Calculated properties

PBEsol run on Sc2PdZn5 (P21/m), Zr substituting for Sc (10-fold site), 1 in 8 finished: mean density of states in a window of roughly ±0.4 eV centred on E_F = 0.462 states/eV per atom
PBEsol run on tetragonal Cu8 P1 (I4/mmm) finished: mean density of states in a window of roughly ±0.4 eV centred on E_F = 0.320 states/eV per atom
r2SCAN+D3(BJ) run on ScZrTi2P2 (I4mm) finished: mean density of states in a window of roughly ±0.4 eV centred on E_F = 0.684 states/eV per atom
HSE06 run on hexagonal Fe1 Mn1 (P-6m2) finished: mean density of states in a window of roughly ±0.4 eV centred on E_F = 0.805 states/eV per atom
MS-B86bl run on tetragonal Fe4 Ru1 Ti5 (P4/mmm), niobium at the titanium position (Nb_Ti) (site 1 of 3), 1 in 20 (remark: doubtful) finished: mean density of states in a window of roughly ±0.4 eV centred on E_F = 0.417 states/eV per atom
r2SCAN run on tetragonal C1 Si4 (I41/amd), arsenic at the silicon position (As_Si) (next to 2 C), 1 in 40 finished: mean density of states in a window of roughly ±0.4 eV centred on E_F = 0.127 states/eV per atom
PBEsol run on monoclinic Al3 Cu2 Ti1 (Pm) finished: mean density of states in a window of roughly ±0.4 eV centred on E_F = 0.415 states/eV per atom
r2SCAN run on orthorhombic Al4 Cu2 Ni1 Rh1 (Amm2), neutral rhodium vacancy (V_Rh), 32-atom cell finished: mean density of states in a window of roughly ±0.4 eV centred on E_F = 0.281 states/eV per atom